First-principles data

CaZn3O4 [Fmm2], I-42m order / MACE-MPA-0+D3(BJ) (machine-learned potential) / atomic volume: 13.3 Å3/atom
Ge3Si5 [Cmm2, #35], at 2 GPa / CHGNet 0.3.0 (machine-learned potential) / atomic volume: 21.1 Å3/atom
Na4CuPdF8 [P-1] / r2SCAN / atomic volume: 12.5 Å3/atom
O4Sn3Zn [Cmmm, #65] / PBEsol / atomic volume: 14.1 Å3/atom